Calculated properties

When YFe2 (space group P6_3/mmc, No. 194) ((0001) plane strained biaxially by +2.25%, remaining dimensions unchanged) is calculated with SevenNet-l3i5 (machine-learned potential), the energy relative to the unstrained cell is 11.07 meV/atom and the mean in-plane stress, positive in tension is 4.670 GPa.

We ran PET-OMAD-S (machine-learned potential) on MgZnO2 (space group Cm) (+1.5% uniaxial strain along [100]) and found that its energy relative to the unstrained cell is 0.950 meV/atom and its uniaxial stress, positive in tension is 1.751 GPa.

When a nanosheet of C (carbon) (biaxially strained in plane by +1.2%) is calculated with PBEsol, the energy relative to the unstrained cell is 9.482 meV/atom and the mean in-plane stress, positive in tension is 4.777 N/m.

We ran SevenNet-0 (machine-learned potential) on Sr2HfTiO6 (space group Amm2) (-3% biaxial strain in the (001) plane) and found that its energy relative to the unstrained cell is 23.82 meV/atom and its mean in-plane stress, positive in tension is -9.809 GPa.

When Sc3Al2N5 (space group R-3m, No. 166) (biaxially strained by -3% in the (0001) plane) is calculated with PET-OMat-S (machine-learned potential), the energy relative to the unstrained cell is 32.09 meV/atom and the mean in-plane stress, positive in tension is -17.41 GPa.

When a sheet of Mo3Se5S (+1.5% biaxial strain in its plane) is calculated with PBE, the energy relative to the unstrained cell is 5.437 meV/atom and the mean in-plane stress, positive in tension is 1.955 N/m.

We ran PET-OMat-S (machine-learned potential) on a nanosheet of Ge2WCrTe6 (biaxially strained in plane by +4.8%) and found that its energy relative to the unstrained cell is 34.85 meV/atom and its mean in-plane stress, positive in tension is 2.512 N/m.

When MgCd2ZnO4 (space group P3m1, No. 156) (biaxially strained by -1.2% in the (10-10) plane) is calculated with SevenNet-l3i5 (machine-learned potential), the energy relative to the unstrained cell is 1.793 meV/atom and the mean in-plane stress, positive in tension is -1.639 GPa.